Computed values

LDA+U run on Ba2SrNiO4 (C2/c) finished: net magnetization = 0.25 μB per atom
optB86b-vdW run on Ti3Ta3Si4 (Amm2) (remark: doubtful: it includes the strain energy of another functional's geometry) finished: formation energy = -0.72 eV/atom
r2SCAN meta-GGA run on ordered InSb0.5P0.5 (Cm) finished: volumetric mass density = 5.252 g cm⁻³, average nearest-neighbor distance = 2.641 Å, cell parameter a = 16.29 Å, lattice constant b = 4.398 Å, cell length c = 7.611 Å, angle β between the conventional lattice vectors a and c = 117.5 °
DFT-LDA run on Pb2SnBr6 (R-3m), external pressure of 3 GPa finished: wavenumber of the lowest-lying optical phonon at the Brillouin zone centre (negative if imaginary) = 26.53 cm⁻¹
HSE06 hybrid DFT run on Cu2ScAlSe4 (I-42m), +1.5% biaxial strain in the (001) plane finished: calculated E_gap = 2.28 eV
PET-MAD-S 1.6 (machine-learned potential) run on ordered Zn0.4Cd0.6S0.2Se0.8 (Imm2) finished: isotropic shear modulus μ (Hill approximation) = 19.83 GPa, VRH Young's modulus = 53.08 GPa, Hill-averaged Poisson ratio = 0.339, aggregate compressional wave velocity V_P = 3.914 km/s, shear sound speed (polycrystalline) = 1.934 km/s, elastic Debye temperature θ_D = 219.4 K
DFT (PBEsol) run on ordered Mg0.5Zn0.5IrGa (P-3m1) finished: wavenumber of the lowest-lying optical phonon at the Brillouin zone centre (negative if imaginary) = 65.54 cm⁻¹, 300 K lattice-scattering resistivity in the basal plane = 17.11 μΩ-cm, phonon contribution to the c-axis resistivity at 300 K = 36.77 μΩ-cm, electron-phonon mass enhancement parameter λ = 0.572, electron MFP at 300 K = 5.797 nm
DFT (PBEsol) run on Li2CaMg3Au6 (Cmmm) (remark: doubtful: it relaxed to a cell whose proportions differ from the given one's by over 8%) finished: formation energy = -0.56 eV/atom
HSE06 hybrid DFT run on YIr (P63/mmc) (remark: doubtful: it relaxed to a cell whose proportions differ from the given one's by over 8%) finished: average DOS within approximately ±0.2 eV of the Fermi level = 0.432 states/eV per atom, average band velocity magnitude at E_F = 3.636 10⁵ m/s, isotropic shear modulus μ (Hill approximation) = 37.06 GPa, VRH Young's modulus = 100.4 GPa, C11 = 149.6 GPa, C12 = 72.80 GPa
r2SCAN meta-GGA run on LiAgAl2Se4 (I-42m), sheared by +1.8% between the [110] and [001] axes finished: static relative permittivity = 7.6
HSE06 hybrid DFT run on Zr3Sc3Ru2Pt4 (I4/mmm) finished: volume per atom = 17.7 Å^3/atom
DFT (PBEsol) run on CuSi2P3 (Imm2), external pressure of 12 GPa (remark: without LO-TO splitting) finished: maximum zone-center phonon frequency (no LO-TO splitting) = 581 cm⁻¹